Calculated properties

## N adatom on clean InP(110), coverage 0.68 per nm²
rev-vdW-DF2//r²SCAN+rVV10 results
remark: the same calculation in r2SCAN+rVV10 missed its lab check; a bond of the surface opens
adsorption energy (negative if bound): -3.62 eV
adsorption energy (against half a free N2 molecule): 1.54 eV

## low quartz (silicon(IV) oxide), pair made of the oxygen self-interstitial and an interstitial hydrogen atom (Oᵢ–Hᵢ), in its lowest form at each charge
HSE06 results
remark: not checked against measurements
change in formation energy at a hydrostatic volume change of -1.5% (charge +1, Fermi level at the valence band top): 32 meV
change in formation energy at a hydrostatic volume change of +1.5% (charge +1, Fermi level at the valence band top): -24 meV
change in formation energy at -2% biaxial strain in the (001) plane (charge +1, Fermi level at the valence band top): 85 meV
change in formation energy at +2% biaxial strain in the (001) plane (charge +1, Fermi level at the valence band top): -37 meV
change in formation energy at -1% strain under uniaxial stress along [100] in the most favourable orientation (charge +1, Fermi level at the valence band top): 6 meV
change in formation energy at +1% strain under uniaxial stress along [100] in the most favourable orientation (charge +1, Fermi level at the valence band top): -11 meV

## CsCl-type NiAl(110) / about 10 Å of melt-quenched Ta2N / CsCl-type NiAl(110) junction, the lowest in energy of 3 small samples, listed from the bottom up, close-packed rows parallel
r²SCAN + Landauer transport results
remark: this method missed its lab check on sharp joins of pure metals; a learned potential made the glass; the film is partly ordered
specific resistance: 3.41 fΩ m²
mean electron reflection probability: 77.9 %
Landauer conductance per area: 0.2284 ×10¹⁵ S/m²

## gaseous VO(OiPr)2, name: diisopropoxooxovanadium
ωB97M-V without VV10//ωB97X-D3(BJ) results
dipole moment: 0.86 D